Calculated properties

Compound & Symmetry & Case & Functional & Remark & Result \\
\hline
atomic Co adsorbed on Co/Si-terminated CoSi(100) precovered with 12.8 Si per nm² & - & 1.17 nm² cell & r²SCAN+rVV10//rev-vdW-DF2 & the same calculation in rev-vdW-DF2 missed its lab check on clean surfaces; the surface itself rearranges; the slab's lower magnetic state isn't used & formation energy with respect to Co(s) -0.11 eV \\
HCO adsorbed on Ru(0001) precovered with 5.9 C2H5 per nm² & - & 1.02 nm² cell & rev-vdW-DF2 & this method missed its lab check on clean surfaces; the layer rearranges into a higher form than its reference, and a lower one may exist; an adsorbed state may be short-lived & formation energy E$_f$ with respect to gaseous CH$_4$, H$_2$O and H$_2$ 1.72 eV; ΔE$_{ads}$ relative to the clean surface (positive = weaker adsorption) 0.58 eV \\
O_i near the a-Al$_2$O$_3$/a-In$_3$GaZn$_2$O$_8$ interface & - & 1.5 Å into the amorphous Al2O3 from interface 2, bonded to 2 O at charge +2, bonded to 2 Al + 1 Ga at charge -2, Fermi level at the VBM of amorphous In3GaZn2O8, against O2 molecules & hybrid DFT (HSE06) & one site in one model; its depth differs with its charge; not checked against measurements & formation energy, charge state +1 0.12 eV \\
Al(C2H5)2 adsorbed on Al-terminated NiAl(100) & - & - & RPBE//rev-vdW-DF2 & the same calculation in rev-vdW-DF2 missed its lab check & formation energy w.r.t. Al(s) + CH$_4$(g) + H$_2$(g) 2.52 eV \\
CH$_2$CH$_2$OH adsorbed on Rh(111) with a precoverage of 3.0 CH$_2$CHCH$_2$ nm⁻² & - & 1.01 nm² cell & rev-vdW-DF2 & this method missed its lab check on clean surfaces & formation energy E$_f$ with respect to gaseous CH$_4$, H$_2$O and H$_2$ 1.77 eV; ΔE$_{ads}$ relative to the clean surface (positive = weaker adsorption) 0.38 eV \\
Al(CH2CHCH2) adsorbed on Al-terminated Ni2Al3(10-11) & - & - & optB88-vdW//rev-vdW-DF2 & the same calculation in rev-vdW-DF2 missed its lab check & formation energy w.r.t. Al(s) + CH$_4$(g) + H$_2$(g) 2.03 eV \\
CHC(C)O adsorbed on Ir(100) & - & - & optB88-vdW//rev-vdW-DF2 & the same calculation in rev-vdW-DF2 missed its lab check & formation energy E$_f$ with respect to gaseous CH$_4$, H$_2$O and H$_2$ 3.55 eV \\
CH$_2$ adsorbed on the Al/Cu-terminated (101) surface of θ-CuAl$_2$ & - & - & RPBE//rev-vdW-DF2 & the same calculation in rev-vdW-DF2 missed its lab check & energy of formation from CH$_4$(g) and H$_2$(g) 1.46 eV \\
Mo_Al near the amorphous Al$_2$O$_3$/MoS$_2$ monolayer heterointerface & - & 2.0 Å into the amorphous Al2O3 from interface 1, at a site bonded to 4 O, Fermi level at the VBM of monolayer MoS2, against bcc Mo and fcc Al & HISS & one site in one model; not converged with the cell's size; a hybrid's energy for a metal is a doubtful reference; not checked against measurements & formation energy, charge state +1 1.81 eV \\
oxygen vacancy (V_O) in amorphous indium tantalum oxide with In:Ta = 5:1 & - & mean over 4 sites with 3 In around the O site, Fermi level at the conduction band minimum, against ½O2 & hybrid DFT (HSE06) & a learned potential made the glass; not checked against measurements; single trapped electrons weren't searched, and may be lower in hybrids & formation energy of the defect in the +2 charge state 3.05 eV \\
atomic C adsorbed on Ni-terminated δ-Ni2Si(100) (axes b < a < c) precovered with 5.7 CO per nm² & - & 1.05 nm² cell & r²SCAN+rVV10//rev-vdW-DF2 & the same calculation in rev-vdW-DF2 missed its lab check on clean surfaces & energy of formation from CH$_4$(g) and H$_2$(g) 3.07 eV; ΔE$_{ads}$ relative to the clean surface (positive = weaker adsorption) 0.52 eV \\
vanadium nitride (VN) & P$\bar{6}$m2, no. 187 & neutral missing N atom (Va$_\text{N}$) & DFT (r2SCAN) & not checked against measurements; may not be converged with the cell's size & formation energy with the chemical potential set by N$_2$ 3.86 eV \\
interface-adjacent H interstitial in the HfO$_2$/GaN(0001) heterostructure & - & 0.1 Å into the GaN from interface 2, the N face, (000-1), of GaN against HfO2, bonded to 1 N at charge +1, bonded to 2 Hf at charge -1, Fermi level at the VBM of GaN, against H2 molecules & hybrid DFT (HSE06) & one site in one model; not checked against measurements & formation energy, charge state +1 -2.68 eV; formation energy, charge state -1 3.15 eV \\
Al(CH$_3$O)Cl adsorbed on the ZrAl$_3$(110) surface, D0₂₃ structure, Al-terminated & - & - & RPBE//rev-vdW-DF2 & the same calculation in rev-vdW-DF2 missed its lab check & ΔE$_f$ (vs. Al(s), CH$_4$(g), H$_2$O(g), HCl(g), H$_2$(g)) -1.60 eV \\
H atom on the mixed Al/Co-terminated CoAl(110) surface carrying 14.3 extra Al per nm² & - & 0.91 nm² cell & optB88-vdW//rev-vdW-DF2 & the same calculation in rev-vdW-DF2 missed its lab check on clean surfaces & formation energy relative to H$_2$(g) -0.48 eV; ΔE$_{ads}$ relative to the clean surface (positive = weaker adsorption) 0.20 eV \\
interstitial carbon near the 4H-SiC(11$\bar{2}$0)/SiO$_2$ interface & - & 0.7 Å into the amorphous SiO2 from interface 2, bonded to 1 C + 1 O at charge +2, bonded to 1 O + 2 Si at charge -2, Fermi level at the VBM of 4H-SiC, against graphite & HISS & one site in one model; includes a wider rearrangement of the stack; the defect moves or rebonds away from this site; its depth differs with its charge; not checked against measurements & formation energy, charge state -2 10.38 eV \\